1. MgNd2Ge2 in P4/mbm: r2SCAN N_5d(EF) of Nd in states/(eV·Nd atom) 0.57, N_4s(EF) of Ge in states/(eV·Ge atom) 0.002, N_4p(EF) of Ge in states/(eV·Ge atom) 0.15
2. Ag3Ge4Te8 in C2/m: r2SCAN+rVV10 N_4d(EF) of Ag in states/(eV·Ag atom) 0.16, N_4s(EF) of Ge in states/(eV·Ge atom) 0.18, N_4p(EF) of Ge in states/(eV·Ge atom) 0.13, N_5s(EF) of Te in states/(eV·Te atom) 0.016, N_5p(EF) of Te in states/(eV·Te atom) 0.59
3. Ba2Rh4Sn3Sb in P-4m2: r2SCAN N_5d(EF) of Ba in states/(eV·Ba atom) 0.47, N_4d(EF) of Rh in states/(eV·Rh atom) 0.70, N_5s(EF) of Sn in states/(eV·Sn atom) 0.056, N_5p(EF) of Sn in states/(eV·Sn atom) 0.44, N_5s(EF) of Sb in states/(eV·Sb atom) 0.024, N_5p(EF) of Sb in states/(eV·Sb atom) 0.55
4. Y3La in P63/mmc: r2SCAN N_5d(EF) of La in states/(eV·La atom) 0.92, N_4f(EF) of La in states/(eV·La atom) 0.082, N_4d(EF) of Y in states/(eV·Y atom) 0.75